hybrid DFT (HSE06) run on epitaxial Al0.25Ga0.75N on GaN(0001) with no misfit strain relaxation, Al atom (bonded to 4 N at 1.90 Å; 1.0 Å into the Al0.25Ga0.75N from the interface at the N face (000-1) of GaN) in a stack (remark: one small model of the interface; the alloy is an ordered stand-in) finished: intrinsic-atomic-orbital (IAO) charge of Al (ground state) = 1.08 e
DFT-PBEsol run on antipolar o-Hf0.5Zr0.5O2 (Pbca) containing 12.5% La and 6.25% Ti on a cation basis plus compensating V_O on 3.12% of the O sublattice, stress-free, one quasi-random Hf13Zr13La4Ti2O62 cell (remark: not checked against measurements) finished: shortest edge of the pseudocubic cell = 5.069 Å, middle edge of the pseudocubic cell = 5.145 Å, longest edge of the pseudocubic cell = 5.267 Å
optB88-vdW//rev-vdW-DF2 run on reaction NiCp(NO)* → Ni(Cp)* + NO* on Ni/Si-terminated NiSi(111) (remark: this method puts whole depositions too far uphill) finished: reaction energy (each species adsorbed separately) = -0.95 eV
DFT (r2SCAN) run on amorphous In-Ga-Zn-O (In:Ga:Zn = 1:1:4), O atom (bonded to 1 In, 1 Ga and 2 Zn; to 1 Ga and 2 Zn without the defect; 3.29 Å from the defect) at an O vacancy (charge 0; the missing O was bonded to 1 In, 1 Ga and 1 Zn; nearest metals Ga at 1.4 Å, Zn at 1.5 Å, In at 2.8 Å, Ga at 3.3 Å and Zn at 3.5 Å) (remark: such values missed their lab check; a learned potential made the glass) finished: quadrupole coupling C_Q of ¹⁷O = -3.13 MHz, field-gradient asymmetry η = 0.53
LC-ωPBE-D3(BJ)/SMD//B3LYP-D4 run on acid hydrolysis of the Si–F bond in Si(OH)2F-F by aqueous H3O⁺, 3 further explicit waters, etchant at 1 mol/L, associative path (remark: this method missed its lab check; the change with temperature is unreliable; probably too high, as the hydronium must stay beside the bond) finished: log10 of the Eyring rate per bond in s⁻¹ (80 °C, 1 mol/L of etchant) = -2.5, log10 of the Eyring rate per bond in s⁻¹ (160 °C, 1 mol/L of etchant) = -1.8
scalar-relativistic PBE0 run on Sn + Xe system (two neutral atoms in free space), lowest electronic state found, head-on collision, by centre-of-mass energy (remark: not checked against measurements) finished: distance of closest approach (at 1000 eV) = 0.742 Å, distance of closest approach (at 3000 eV) = 0.533 Å
CCSD(T)//ωB97X-D3(BJ) run on RuOCl4 → RuCl4 + O (gas phase) (remark: not checked against measurements; some of this molecule's thresholds have a large triples correction; a ground state's spin is unsure) finished: bond dissociation energy at 0 K = 3.49 eV
DFT (r2SCAN) run on beta-Ga2O3 (C2/m) containing 3.2×10²¹ tungsten atoms per cubic centimeter in place of 8.33% of its gallium atoms, periodic array of neutral dopants, site beside 6 O, at the undoped r2SCAN lattice, site symmetry m, no spin-orbit coupling (remark: not checked against measurements; one dopant per cell can't show mixed charge states; dopant states pin the Fermi level, so the carrier count is an estimate) finished: number of free electrons per dopant = 0.05
r2SCAN+rVV10 run on La,Al-codoped m-ZrO2 (P21/c), 6.25% La and 6.25% Al per cation site, compensating V_O on 3.12% of O sites, stress-free, one quasi-random Zr28La2Al2O62 cell finished: mean static permittivity (at fixed strain) = 20.3, lowest principal static permittivity (at fixed strain) = 17.5, middle principal static permittivity (at fixed strain) = 20.9, highest principal static permittivity (at fixed strain) = 22.6
HSE06-D3(BJ)//r2SCAN+rVV10 run on β-Si3N4(0001) with mixed NH2 (6.0 per nm²) and NH (6.0 per nm²) termination, reaction N-H* + SiMe3Cl → N-SiMe3* + HCl (first ligand exchange), 1.50 nm² cell (remark: not checked against measurements) finished: adsorption energy before reaction (negative if bound) = -0.52 eV, reaction energy (from the separated reactants to the separated products) = 0.20 eV, reaction energy (from the separated reactants to the adsorbed products, before desorption) = 0.03 eV, desorption energy of the gaseous product = 0.16 eV
r2SCAN + T-matrix and Boltzmann transport run on zinc-blende AlAs (F-43m), Ta on Al's site, neutral, 2 unpaired electrons, 1e20 defects/cm³ (remark: this method missed its lab check; leaves out scattering by the defect's spin or reorientation) finished: mean phonon-defect scattering rate from the force-constant change alone (0.5 THz) = 0.012 ns⁻¹, mean phonon-defect scattering rate from the force-constant change alone (1 THz) = 0.22 ns⁻¹, mean phonon-defect scattering rate from the force-constant change alone (1.5 THz) = 1.4 ns⁻¹, mean phonon-defect scattering rate from the force-constant change alone (2 THz) = 6.5 ns⁻¹, mean phonon-defect scattering rate from the force-constant change alone (3 THz) = 40 ns⁻¹, mean phonon-defect scattering rate from the force-constant change alone (4 THz) = 25 ns⁻¹
r2SCAN+rVV10 run on amorphous silicon nitride with excess silicon and 13 at.% incorporated H (SiN:H, simulated as Si52N56H16), reaction Si-H + H2O → Si-OH + H2 of one molecule with one Si-H bond, at one 1.48 Å bond picked as typical, with the attacked Si bonded to 1 H and 3 N, and the leaving H to 1 Si, at the transition state (remark: the glass is a bond-switching model) finished: imaginary wavenumber with the rest of the glass held still = 1267 cm-1, distance from the attacked Si to the leaving H = 1.75 Å, distance from the attacked Si to the molecule's O = 1.79 Å, distance from the molecule's O to the transferred H = 1.16 Å, distance from the leaving H to the transferred H = 1.07 Å
DFT-PBEsol run on trimolybdenum silicide (Pm-3n), substitutional Pt impurity at the Si site (PtSi) (remark: not checked against measurements) finished: formation energy relative to that of Pt's most stable site (extreme Mo-rich limit, where a native defect costs no energy) = 0.00 eV, formation energy relative to that of Pt's most stable site (extreme Si-rich limit, where a native defect costs no energy) = 0.84 eV, formation energy relative to that of Pt's most stable site (chemical potentials midway between their two extremes) = 0.00 eV
DFT (r2SCAN) run on one H atom captured in an O vacancy in a-InGaZnO_x (In:Ga:Zn = 5:1:6), charge +1, with H bonded to Ga at 1.64 Å, Zn at 1.86 Å, and 2.75 Å from the nearest O (remark: a learned potential made the glass; this method's wavenumbers just missed their lab check) finished: highest harmonic wavenumber of H = 1586 cm-1, Bader charge of H = -0.44 e
BEEF-vdW on rev-vdW-DF2 geometries run on TiO2(101) (anatase, clean surface), ordered monolayer of the phosphonic acid C8H19O3P (R-PO(OH)2 → RPO3H* + H*, R = octyl, H* on a surface anion) (remark: not checked against measurements; a small difference, which magnifies errors; at one density or more, protons moved, so the layer isn't quite the equation's product) finished: reaction energy per added molecule (on going from 3.45 to 5.17 per nm², negative if favourable) = -0.9 eV
hybrid DFT (HSE06) run on ferroelectric LiNbO3 (R3c), interstitial W (remark: the guest may have taken a host atom's site) finished: distance from the W atom to its nearest neighbour, O (charge +6) = 1.83 Å, distance from the W atom to its nearest neighbour, O (charge +5) = 1.83 Å, distance from the W atom to its nearest neighbour, O (charge +3) = 2.07 Å, distance from the W atom to its nearest neighbour, O (charge +2) = 1.96 Å
transition-state theory on r2SCAN+rVV10 run on a-Al2O3 with a surface OH coverage of 7.2 per nm², reaction AlMe3 → AlMe2* + Me* (AlMe3 = trimethylaluminium) at a full inhibitor layer of bis(dimethylamino)dimethylsilane (bound by SiMe2(NMe2)2 + H* → SiC4H12N* + C2H7N; 1.8 per nm²), less one molecule per cell,, 1.11 nm² cell, gas at 10 Pa (remark: not checked against measurements; one patch of a glass that a learned potential made; the slab has a lower form; with estimated vibrations) finished: log10 of the prefactor of the reaction from the adsorbed state in s⁻¹ (250 °C) = 12.8, log10 of the rate constant of the reaction from the adsorbed state in s⁻¹ (250 °C) = 8.8
optB88-vdW//rev-vdW-DF2 run on RhHCl2 adsorbed on the Al/Rh-terminated RhAl(110) surface (remark: the same calculation in rev-vdW-DF2 missed its lab check) finished: formation energy (against Rh(s), HCl(g) and H2(g)) = -1.92 eV
transition-state theory on RPBE with PBEsol's prefactor run on a single Co adatom on one layer of pseudomorphic Ti on Ta(110) (remark: not checked against measurements; functionals disagree on its spin; the added element's arrangement is assumed; the prefactor is assumed, and may be tenfold off) finished: rate per path of exchange with a surface atom (25 °C) = 7.6e-07 s⁻¹, rate per path of exchange with a surface atom (100 °C) = 0.0037 s⁻¹, rate per path of exchange with a surface atom (250 °C) = 60 s⁻¹, rate per path of exchange with a surface atom (400 °C) = 13000 s⁻¹
r2SCAN+rVV10 run on monoclinic P21/c Hf0.5Zr0.5O2 with 6.25% cation-site Ca doping and 3.12% of O sites vacant for charge compensation, clamped to the polar phase's (111) plane at 0% biaxial strain, in its own lowest orientation, one quasi-random Hf15Zr15Ca2O62 cell (remark: the monoclinic phase is strongly distorted) finished: effective coordination number of O = 3.2, mean bond length of O = 2.127 Å
HSE06 on r2SCAN geometries run on amorphous In-Ga-Zn-O (In:Ga:Zn = 2:2:1), O atom (bonded to 2 In and 1 Ga at 1.95 to 2.27 Å), defect-free, quenched sample 7 (remark: such values missed their lab check; a learned potential made the glass) finished: quadrupole coupling C_Q of ¹⁷O = 3.53 MHz
DFT (r2SCAN) run on Ag interstitial in a-NbN, relaxed from the largest voids, mean over sites (remark: a learned potential made the glass) finished: Bader charge of Ag (at rest) = -0.33 e, Bader volume of Ag (at rest) = 18.8 Å³, magnetic moment of Ag (at rest) = 0.0 μB, distance from Ag to its nearest atom (at rest) = 2.32 Å
DFT (r2SCAN) run on face-centered cubic thallium, r2SCAN structure (remark: the lattice has imaginary phonons at 295 K in one or more functionals) finished: mean Fermi velocity = 13.3 ×10⁵ m/s
r2SCAN+rVV10 run on bare Si(100), with buckled dimers (p(2×2)), Ga atom (bonded to Si of the surface) of reacted GaCl3 (split into Ga (on Si) and 3 × Cl (on Si)), coverage 0.85 per nm² (remark: other products may be lower) finished: bond length Ga-Si (to the surface) = 2.67 Å, height above the adsorbate-free surface's top heavy atom = 2.4 Å
rev-vdW-DF2 run on surface reaction SiHCl3_ads → SiCl3_ads + H_ads on single-crystal Mo(111) (remark: not checked against measurements) finished: reaction energy (each species adsorbed separately) = -2.46 eV
binary-encounter-Bethe (BEB) theory on Hartree-Fock orbitals with an ωB97M-V threshold run on gaseous P(NMe2)3, name: tris(dimethylamino)phosphine (remark: not checked against measurements) finished: total electron-impact ionization cross section at 50 eV = 24.7 Å², total electron-impact ionization cross section at 70 eV = 26.3 Å², total electron-impact ionization cross section at 100 eV = 25.7 Å², total electron-impact ionization cross section at 200 eV = 20.4 Å², total electron-impact ionization cross section at 500 eV = 12.0 Å², total electron-impact ionization cross section at 1000 eV = 7.24 Å²
DFT (r2SCAN) run on InGaZnO4 in the amorphous state, In atom (neighbours O at 2.10, 2.11, 2.12, 2.14, 2.15 and 2.51 Å; nearest metal Zn at 3.09 Å; 3.1 Å from the defect) at interstitial H (charge +1; as a hydroxyl; nearest metals In at 2.5 Å, In at 2.7 Å, Ga at 2.7 Å, Ga at 2.9 Å and In at 3.1 Å) (remark: such values missed their lab check, which had only other elements; a learned potential made the glass) finished: quadrupole coupling C_Q of ¹¹⁵In = 256 MHz, field-gradient asymmetry η = 0.25
r2SCAN-D4//PBE0-D3(BJ) run on gas-phase reaction InF3(thf) → InF3 + THF, thf: tetrahydrofuran (remark: this method missed its lab check) finished: bond dissociation enthalpy at 298 K = 125.3 kJ/mol
HSE06 on r2SCAN+rVV10 geometries run on polar orthorhombic (Pca21) Hf0.5Zr0.5O2 with Y on 6.25% of the cation sites and compensating vacancies on 1.56% of the O sites, (111) film at +1% biaxial strain, one quasi-random Hf15Zr15Y2O63 cell, uniform polarization reversal through the tetragonal structure finished: calculated band gap (at the transition state) = 5.3 eV
PBEsol on r2SCAN+rVV10 geometries run on isolated slab with 6 metal-atom layers built from bulk ferroelectric Pca21 HfO2 in the (001) orientation, polar axis c, 1×2 cell, with 2 × (OH⁻ added on the positive face and H⁺ added on the negative face), doped with 1 Ti for Hf per 52 Å² cell, dopants in the middle layers (remark: not checked against measurements; sensitive to the arrangement of H; its sign can depend on which middle layer the dopants took) finished: change on doping in the vacuum-level step (polarization's positive face minus polarization's negative face) = 0.00 eV
RPBE//r2SCAN+rVV10 run on W(110) whose terrace holds 3.5 F atoms per nm², etch step *WF2 + *F → WF3(g) (the W is an adatom, and takes F from the terrace), 1.13 nm² cell (remark: not checked against measurements; a higher saddle may lie on the way; a lower path may exist; the open-shell product is less sure) finished: overall barrier (largest rise from any state to a later one, desorption included) = 4.00 eV
harmonic transition-state theory on optB88-vdW//rev-vdW-DF2 run on surface reaction cyclo[CCH(O)CHCH2CHCH](ads) → cyclo[CCH(O)CHCHCHCH](ads) + H(ads) on Ir(211) (remark: the same calculation in rev-vdW-DF2 missed its lab check on barriers) finished: log10 of the forward rate constant in s⁻¹ (200 °C) = 7.6, log10 of the forward rate constant in s⁻¹ (300 °C) = 8.7, log10 of the forward rate constant in s⁻¹ (400 °C) = 9.4, log10 of the backward rate constant in s⁻¹ (300 °C, per site at unit coverages) = 4.3